Simulation summary

a Si dangling bond (backed by two O and one Si) with Sb in place of the Si near the interface of SiO2 on Si0.75Ge0.25(110) strained to Si, 1.4 Å into the amorphous SiO2 from interface 1 by HISS (remark: one site in one model; not checked against measurements) -> passivation reaction energy (negative if exothermic) exchanging atoms with rhombohedral Sb and Si (Fermi level at mid-gap of Si0.75Ge0.25) 1.26 eV